DFT results

Crystal & Symmetry & Case & Theory & Result \\
\hline
Sr2CuSi2O7 & P-421m & In substituting for Cu, 1 in 4 & Hartree-Fock & M$_{tot}$ per cell 2 μ_B; largest single-site spin moment (m$_{max}$) 0.947 μ_B \\
barium yttrium bismuth sulfide (Ba$_2$Y$_2$Bi$_2$S) & #139 & (100) surface plane, slab thickness = 5.2 Å & rev-vdW-DF2 & density of electronic states g(E) within roughly 0.2 eV on either side of the Fermi level 1.409 states/eV per atom \\
Hf$_3$Ti$_2$Se$_9$Te & #156 & vanadium-on-hafnium substitution (site 1 of 3), 1 in every 9 substituted & r2SCAN+D3(BJ) & energy of substitution 2.49 eV \\
platinum tin selenide (PtSnSe) & #29 & - & DFT (r2SCAN) & mean atomic volume 21.0 Å³/atom \\
L12 YPd$_3$ & - & - & hybrid DFT (HSE06) & density of electronic states g(E) within roughly 0.4 eV on either side of the Fermi level 0.285 states/eV per atom \\
Pt-Al compound Pt$_2$Al$_3$ & #164 & neutral platinum-on-aluminum antisite defect (11-fold site), cell size N$_{atoms}$ = 45 & SCAN & density of electronic states g(E) within roughly 0.4 eV on either side of the Fermi level 0.235 states/eV per atom \\
thallium chromium osmium oxide (TlCrOsO$_6$) & #149 & (11-20) surface plane, slab thickness = 7.6 Å & HISS & net spin moment 0.11 μB/atom \\
Ti-Co compound Ti$_2$Co & - & film with its surfaces parallel to the (001) planes, ~10 Å slab cut parallel to {100} of the cubic parent structure, with V occupying the outermost Ti sites & WC & density of electronic states g(E) within roughly 0.2 eV on either side of the Fermi level 1.815 states/eV per atom; largest single-site spin moment (m$_{max}$) 0.000 μ_B \\
calcium copper platinum germanide (CaCuPtGe$_2$) & #119 & - & HSE12+SOC & theoretical energy band gap 0.00 eV \\
Ga$_6$AlP$_4$As$_3$ & #44 & silicon-on-phosphorus substitution (site 2 of 4), 1 in every 8 substituted & hybrid DFT (HSE06) & energy of substitution 2.07 eV \\
TiSi$_2$ (titanium disilicide) & #153 & chromium-on-silicon substitution, 1 in every 18 substituted & vdW-DF & density of electronic states g(E) within roughly 0.4 eV on either side of the Fermi level 0.519 states/eV per atom \\
Hf-Ta-Ru compound Hf$_5$TaRu$_6$ & #71 & - & DFT (PBEsol) & density of electronic states g(E) within roughly 0.4 eV on either side of the Fermi level 0.485 states/eV per atom; G$_{VRH}$ 98.46 GPa; modulus of elasticity (Hill average) 257.4 GPa; ν$_H$ 0.307; isotropic aggregate V$_P$ 4.981 km s⁻¹; transverse acoustic velocity v$_T$ in polycrystalline form 2.629 km s⁻¹ \\